First-principles data

Calculations on a freestanding (001)-oriented tetragonal ZrO2 (P42/nmc) thin film with a thickness of 8 cation layers (indexed with a = 3.6 Å, b = 3.6 Å, c = 5.2 Å, coverage of 2 H2O per 26 Å² on each surface) with HSE06 on r²SCAN+rVV10 geometries (remark: not checked against measurements; it may have no barrier to the lower form; sensitive to the arrangement of H; only metastable; the k-mesh can miss a band edge) yield an electron affinity from the bulk CBM, averaged over both surfaces of 1.86 eV.
With one-shot HSE06 on r²SCAN+rVV10 orbitals and geometries, we obtain for an isolated slab with 8 metal-atom layers built from bulk P21/c Hf0.5Zr0.5O2 in the (110) orientation (Hf and Zr ordered on alternate planes, bare slab biaxially strained by -3%) (remark: not checked against measurements; the k-mesh can miss a band edge) a bulk-based electron affinity of the surface with the higher vacuum level of 1.19 eV and a bulk-referenced electron affinity (lower-vacuum-level side) of 1.13 eV.
Calculations on a free-standing (-101) film of 8 cation layers cut from monoclinic (P21/c) HfO2 (with 3 × (O replaced by 2 F) on each face per 35 Å² cell) with r²SCAN+rVV10 (remark: not checked against measurements; the k-mesh can miss a band edge) yield an electron affinity from the bulk CBM, averaged over both surfaces of 3.88 eV.
With one-shot HSE06 on r²SCAN+rVV10 orbitals and geometries, we obtain for a free-standing brookite TiO2(111) slab with 4 cation layers (bare slab, Miller indices for a 9.2 × 5.4 × 5.1 Å cell) (remark: not checked against measurements; one-shot gaps come out too wide in this compound; the k-mesh can miss a band edge) a mean of the top- and bottom-surface EAs of 3.89 eV and a theoretical band gap (counting any surface states) of 4.42 eV.